With r²SCAN, we obtain for the Σ13 (510)[001] symmetric tilt grain boundary in fluorite CoSi2 a shortest Co-Co distance of 2.51 Å, a shortest Co-Si distance of 2.20 Å and a shortest Si-Si distance of 2.35 Å.